First-principles data

Task: estimate the r²SCAN+SOC result for substitutional hafnium on the niobium site (HfNb) in Ti₃NbGe₈ (C222) (1 in 4) (remark: doubtful: it includes the strain energy of another functional's geometry).
Answer: energy of substitution -0.20 eV

Task: estimate the PBEsol+DMFT result for Zr₃CrSe₆ (R-3).
Answer: max. long-lived d moment (PM state) 4.403 Bohr magnetons and largest equal-time local magnetic moment of any d shell 4.478 Bohr magnetons